Computed values

With r²SCANh, we obtain for BaPbSrCaTe4 [P2/m] a ΔH_mix relative to Ba2SrCaTe4 (P2/m) and Pb2SrCaTe4 (P2/m) of 22.03 meV per atom.